First-principles data

Compound & Case & Method & Remark & Formation energy (against H2(g)) [eV] & Change in adsorption energy from the clean surface (positive if weaker) [eV] \\
\hline
atomic hydrogen adsorbed on iridium (111) with CO preadsorbed at 3.9 per nm² & periodic surface cell of 1.03 square nanometres & optB88-vdW//rev-vdW-DF2 & the same calculation in rev-vdW-DF2 missed its lab check on clean surfaces & -0.34 & 0.13 \\